First-principles data

Compound	Symmetry	System	Theory	Remark	DOS near EF (about ±0.4 eV) [states/eV per atom]
intermetallic Sc4Rh2CuZn	R-3m, rhombohedral	neutral Sc-site vacancy (8-fold site), 32-atom host supercell	HSE12s	-	0.539
intermetallic TaAu5	P4/mmm, tetragonal	-	r2SCAN+SOC	-	0.427
intermetallic Mg3Zn8Al	R3m, rhombohedral	Ga substitutional on Al, 1-in-4 replacement	r²SCAN	doubtful	0.247
La2Ru3RhGe4 (lanthanum ruthenium rhodium germanide)	P-4m2, tetragonal	neutral Ge-site vacancy (next to 1 Ge and 4 Ru), 30-atom host supercell	HSE	-	0.423